DFT results

According to RPBE//rev-vdW-DF2, the reaction MoCl5* → MoCl4* + Cl* on Mo(321) precovered with 7.2 Cl per nm² (1.11 nm² cell) (remark: the layer rearranges into a higher form than its reference, and a lower one may exist; an adsorbed state may be short-lived; it may split as it lands; the barrier may be too high, as the path starts above the reactants' lowest state; no saddle was found on the path) has an energy of the proposed path's top above the separately adsorbed products of 1.96 eV.
According to RPBE//rev-vdW-DF2, the reaction SiH2I2* → SiH2I* + I* on Si-terminated NbSi2(10-12) precovered with 16.9 Nb per nm² (1.53 nm² cell) (remark: the surface itself rearranges; the layer rearranges into a lower form than its reference; an adsorbed state may be short-lived; the layer has a lower arrangement that the search missed; the layer is metastable; no saddle, as the path falls straight to the products; a reactant or product has no intact minimum; further bonds break past the saddle) has an energy of the proposed path's top above the separately adsorbed products of 3.44 eV.